{"formula": "RbCuTeS3", "sg": "Pbca", "xc": "r²SCAN+rVV10", "net magnetic moment [μB/atom]": 0.00}
{"formula": "FeAl(BO3)2", "sg": "R-3", "xc": "r²SCAN+U", "net magnetic moment [μB/atom]": 0.00}
{"formula": "Mg4P6N12Te", "sg": "R3m", "xc": "DFT-r2SCAN", "net magnetic moment [μB/atom]": 0.00}
{"formula": "Hf3C2N", "sg": "C2/m", "xc": "DFT-r2SCAN", "net magnetic moment [μB/atom]": 0.00}
{"formula": "HgAs2O6", "sg": "P-31m", "xc": "r²SCANh", "net magnetic moment [μB/atom]": 0.00}
{"formula": "PbMo4Re2Se8", "sg": "P-1", "xc": "r²SCAN+rVV10", "net magnetic moment [μB/atom]": 0.00}
{"formula": "PdAu3Be4", "sg": "Im-3m", "xc": "DFT-r2SCAN", "net magnetic moment [μB/atom]": 0.00}
{"formula": "Gd9Ti6NbO28", "sg": "R-3m", "xc": "DFT-r2SCAN", "remark": "the magnetic order is undecided", "net magnetic moment [μB/atom]": 0.16}
{"formula": "BaSnO3", "sg": "P6_3/mmc", "xc": "DFT-HSE06", "net magnetic moment [μB/atom]": 0.00}
{"formula": "BaReOs3Si4", "sg": "Cm", "xc": "DFT-r2SCAN", "net magnetic moment [μB/atom]": 0.00}
{"formula": "Na2HgCd3Te5", "sg": "P-1", "xc": "DFT-r2SCAN", "net magnetic moment [μB/atom]": 0.00}
{"formula": "Mg11NiO12", "sg": "P4/mmm", "xc": "r²SCAN+U", "net magnetic moment [μB/atom]": 0.00}
{"formula": "ReIrB2", "sg": "Imm2", "xc": "DFT-r2SCAN", "net magnetic moment [μB/atom]": 0.00}
{"formula": "Ti2Be3Ge", "sg": "P6_3/mmc", "xc": "DFT-r2SCAN", "remark": "the magnetic order is undecided", "net magnetic moment [μB/atom]": 0.29}
{"formula": "NaYMgTeSe2", "sg": "R3m", "xc": "DFT-r2SCAN", "net magnetic moment [μB/atom]": 0.00}
{"formula": "Ca3Al2Sb4", "sg": "Pnnm", "xc": "DFT-HSE06", "net magnetic moment [μB/atom]": 0.00}